{"formula": "Rh on Pd's site in amorphous Pd80Si20", "case": "mean over sites", "xc": "PBEsol on r²SCAN geometries", "remark": "not checked against measurements; a learned potential made the glass", "substitution energy (against bulk Rh and bulk Pd) [eV]": 0.39}
{"formula": "bare Si(100) in the p(2×2) buckled-dimer reconstruction", "case": "Cl atom (bonded to S, and to Si of the surface; one of 2 alike) of intact adsorbed SOCl2, 0.85 nm⁻² coverage", "xc": "r²SCAN ΔSCF on r²SCAN+rVV10 geometries", "remark": "its lab check passed, but had no case like this; at best metastable, as a reacted form is lower; a bond of the surface opens; less sure, as electrons probably drifted into a level that the hole pulls down", "core-level Cl 2p3/2 binding energy (from the vacuum level of the adsorbate-free surface, calibrated to one measured line) [eV]": 204.29}
{"formula": "clean Si(001)-2×1, strained by −3.0% in its plane", "case": "reaction Ga (second layer) + Si (top layer) → Ga (top layer) + Si (second layer) (direct exchange between the top two layers; the two bonded atoms swap places directly, with no adatom or vacancy to help), 2.22 nm² cell", "xc": "transition-state theory on r²SCAN+rVV10", "remark": "not checked against measurements", "log10 of the rate constant of crossing the barrier in s⁻¹ (from an intermediate, 400 °C)": 6.0, "log10 of the rate constant of crossing the barrier in s⁻¹ (from an intermediate, 600 °C)": 7.7, "log10 of the rate constant of crossing the barrier in s⁻¹ (from an intermediate, 800 °C)": 8.8, "log10 of the rate constant of crossing the barrier in s⁻¹ (from an intermediate, 1000 °C)": 9.5}
{"formula": "a vacancy of O at the 180° domain wall on (010) in polar orthorhombic (Pca21) ZrO2", "case": "with the tetragonal pattern reversed and the polar layers in register, which is locally Pbca, charge +2, defect at (0.25, 0.25, 0.25) of the non-polar parent's cell, 4-fold O site, one defect per 54 Å² of wall, wall moving with oxygen crossing the cation plane", "xc": "LDA on r²SCAN+rVV10 geometries", "remark": "not checked against measurements", "barrier for the same area of wall without the defect [eV]": 0.690}